Computed values

compound & symmetry & system & functional & result \\
\hline
AgNi$_2$CoF$_8$ & #65 & - & r2SCAN+U & distance to the convex hull 36 meV atom⁻¹; ρ$_{calc}$ 5.00 g/cm3 \\
Pt$_3$Zn$_7$ & #12 & - & r2SCAN & bare Drude plasma energy 6.97 eV; smallest principal value of unscreened ħω_p 6.52 eV; lowest plasmon frequency 15.30 eV; LSPR quality factor −ε′/ε″ (λ = 633 nm) 1.1; α$_s$ (opaque sample) 27 %; T$_{vis}$ of a 10 nm film 36 % \\
RbLiSb2Cl8 & P-1 & 121Sb Mössbauer spectrum & r2SCAN+rVV10 & Sb isomer shift δ (vs. InSb) -7.09 mm/s; nuclear quadrupole coupling constant of antimony 7.43 mm/s; principal EFG component V$_{zz}$ at the Sb site -16.9 ×10²¹ V/m²; asymmetry parameter of the electric field gradient at Sb 0.56 \\
ScGaSn & #63 & - & r2SCAN & spectral width of the indefinite-permittivity range 0.00 eV; avg. Im ε$_{inter}$ for λ from 800 to 2500 nm 43 \\
Nb4WMn5 & P4/mmm & - & r2SCAN & avg. Im ε$_{inter}$ for λ from 800 to 2500 nm 25 \\
Na3Rh3TiS8 & R-3m & - & r2SCAN & n-type DOS effective mass 2.1 m0; electron effective density of states (Nc) at room temperature 7.5e+19 per cm³; energy difference between the first and second conduction bands 0.43 eV; m$_h$ 2.5 m0; valence-band density-of-states effective mass 5.5 m0; N$_V$ (300 K) 3.2e+20 per cm³ \\
YCu$_9$Sn$_2$ & #127 & - & r2SCAN & ΔH$_f$ -0.2 eV atom⁻¹ \\
Sm$_2$Pt$_6$P$_3$ & #141 & - & r2SCAN & Sm 5d contribution to N(E$_F$) in states per eV per Sm atom 0.44; Pt 5d contribution to N(E$_F$) in states per eV per Pt atom 0.44; P 3p contribution to N(E$_F$) in states per eV per P atom 0.29 \\
Sr5LaAg6 & Immm & - & r2SCAN & ρ × λ (worst axis) 19.9 ×10⁻¹⁶ Ω m² \\
Sc4InC2Sb & P-6m2 & - & r2SCAN & bulk modulus B$_0$ 98 GPa \\
Ra$_2$VS$_4$ & #11 & - & r2SCAN+rVV10 & nearest-neighbour bond length d(V–S) 2.19 Å; nearest-neighbour bond length d(Ra–S) 3.19 Å \\
MgNi$_4$B$_4$ & #86 & - & r2SCAN & nearest-neighbour spacing d(B–B) 1.71 Å; nearest-neighbour bond length d(Ni–B) 1.99 Å; nearest-neighbour bond length d(Mg–B) 2.55 Å \\